DFT results

With GGA-PBEsol, we obtain for La2PdIrGa4 [Amm2] a calculated band gap of 0.0 eV.
With PET-OMat-S (machine-learned potential), we obtain for FePdPt2 [P4/mmm, No. 123] (+1.5% uniaxial strain along [110]) a lowest optical phonon at the zone centre (negative if imaginary) of 102.5 cm⁻¹.